First-principles data

1. O vacancy near the interface of SiO2 deposited on the polar faces of Al0.25Ga0.75N, 1.1 Å into the amorphous SiO2 from interface 2, the N face, (000-1), of Al0.25Ga0.75N against SiO2, total charge 0, reaction: Si-Si + H2O → Si-OH + H-Si: DFT (r2SCAN) (remark: one path at one site in one model; the bonds that change differ from those named; an end point may not be fully relaxed; the path dips below its end; the reactants have a lower arrangement; not checked against measurements) reaction energy (final less initial state) 0.09 eV